Calculated properties

Calculations on sulfur incorporated on the oxygen sublattice in PdSc$_{3}$O (Cmcm) (1 in 6) with MACE-MPA-0 (machine-learned potential) yield an energy of substitution of 2.78 eV. Calculations on Nb substituting for Ta in Hf2TaMoSi2 (Pmc21) (1 in 4) with MS-B86bl (remark: doubtful: it includes the strain energy of another functional's geometry) yield an energy of substitution of -0.06 eV. Calculations on tellurium incorporated on the bromine sublattice in Zr$_{2}$BrCl$_{5}$ (Amm2) (1 in 4) with PET-OMat-S (machine-learned potential) (remark: doubtful: it includes the strain energy of another functional's geometry) yield an energy of substitution of 1.04 eV. Calculations on Se substituting for O (site 1 of 3) in CaV2O6 (C2/m) (1 in 36) with WC (remark: doubtful: it includes the strain energy of another functional's geometry) yield an energy of substitution of 3.51 eV. With PBEsol, we obtain for calcium incorporated on the yttrium sublattice (14-fold site) in InPd$_{4}$Y$_{5}$ (P4/mmm) (1 in 20) (remark: doubtful) an energy of substitution of 0.23 eV. Calculations on Sn substituting for Ga (site 3 of 6) in InGa3N4 (P3m1) (1 in 18) with PBEsol yield an energy of substitution of 2.17 eV. With MACE-MPA-0+D3(BJ) (machine-learned potential), we obtain for Ge substituting for Bi in Cs2Sr2AsBi (P4mm) (1 in 4) an energy of substitution of 1.37 eV. With rev-vdW-DF2, we obtain for W substituting for Ta (site 1 of 2) in Ta4SnC2As (P-6m2) (1 in 16) (remark: doubtful: it includes the strain energy of another functional's geometry) an energy of substitution of 1.53 eV. Calculations on arsenic incorporated on the phosphorus sublattice in Ag$_{2}$HPS$_{4}$ (P1) (1 in 4) with HSE06 (remark: doubtful: it includes the strain energy of another functional's geometry) yield an energy of substitution of 0.94 eV. With r²SCAN+D3(BJ), we obtain for O substituting for S in Ca2SCl2 (R-3m) (1 in 7) an energy of substitution of -0.40 eV. With PBEsol, we obtain for cobalt incorporated on the iron sublattice in FeSc$_{2}$SrO$_{6}$ (R$\bar{3}$) (1 in 4) (remark: doubtful) an energy of substitution of 0.80 eV. Calculations on rhenium incorporated on the nickel sublattice in L12 Ni$_{3}$Mn (Pm$\bar{3}$m) (1 in 24) with PET-OMat-S (machine-learned potential) yield an energy of substitution of 0.62 eV. With r²SCAN, we obtain for titanium incorporated on the vanadium sublattice in CoIr$_{2}$V (P4/mmm) (1 in 8) an energy of substitution of -0.95 eV. With PBEsol, we obtain for indium incorporated on the aluminum sublattice (9-fold site) in Al$_{3}$Ru (P4$_{2}$/mnm) (1 in 24) an energy of substitution of 0.70 eV. Calculations on Zr substituting for Ta (site 1 of 3) in TaMoC2 (P3) (1 in 9) with HSE06 (remark: doubtful: it includes the strain energy of another functional's geometry) yield an energy of substitution of 0.82 eV. Calculations on calcium incorporated on the yttrium sublattice in Ru$_{2}$YCP (C2/c) (1 in 6) with SevenNet-0 (machine-learned potential) yield an energy of substitution of 0.94 eV. Calculations on germanium incorporated on the silicon sublattice in GaLaCaSi (Amm2) (1 in 7) with LDA (remark: doubtful: it includes the strain energy of another functional's geometry) yield an energy of substitution of -0.29 eV. Calculations on zinc incorporated on the copper sublattice in CuTi$_{5}$Sb$_{2}$ (C2/c) (1 in 4) with PBEsol yield an energy of substitution of -0.41 eV. Calculations on aluminum incorporated on the germanium sublattice in Ti$_{9}$HfGe$_{6}$ (P312) (1 in 12) with HSE06 yield an energy of substitution of 1.14 eV. With MACE-MPA-0 (machine-learned potential), we obtain for tantalum incorporated on the gallium sublattice in L21 GaCo$_{2}$Fe (1 in 8) an energy of substitution of 0.76 eV. Calculations on silver incorporated on the copper sublattice in Sn$_{4}$CuPd (Fmmm) (1 in 4) with r²SCAN (remark: doubtful: it includes the strain energy of another functional's geometry) yield an energy of substitution of -0.14 eV. Calculations on vanadium incorporated on the tungsten sublattice (next to 2 Se and 4 Te) in a sheet of W$_{2}$SeTe$_{3}$ (1 in 12) with PBEsol (remark: doubtful) yield an energy of substitution of -0.42 eV. Calculations on phosphorus incorporated on the arsenic sublattice (site 6 of 6) in GaIn$_{5}$As$_{6}$ (P3m1) (1 in 18) with HSE06 (remark: doubtful: it includes the strain energy of another functional's geometry) yield an energy of substitution of 0.04 eV. Calculations on Nb substituting for Ti in TiPtNiZn (I-4m2) (1 in 8) with PBEsol yield an energy of substitution of 1.14 eV.